DFT results

## amorphous HfO2 with 6.7 F per nm², Xe atom (no bond to the surface) of reacted XeF2 (split into Xe (with no bond to the surface) and 2 × F (on Hf)), coverage 0.84 per nm²
HSE06 ΔSCF on r2SCAN+rVV10 geometries results
remark: its lab check passed, but had no case like this; one small patch, and a learned potential made the glass; the surface is metastable, as it has a lower form; other products may be lower
core-level Xe 3d5/2 binding energy (from the vacuum level of the adsorbate-free surface, calibrated to one measured line): 675.14 eV